DFT results

At the transition-state theory on rev-vdW-DF2//r2SCAN+rVV10 level, the reaction PhCOOH → C7H5O2* + H* (by C-H scission; PhCOOH = benzoic acid) on clean Cu(111) surface (surface cell area 0.88 nm², p = 10 Pa) (remark: this method missed its lab check on sticking probabilities; with estimated vibrations) shows a base-10 logarithm of the unimolecular rate constant from the adsorbed state in s⁻¹ at 250 °C of -1.5.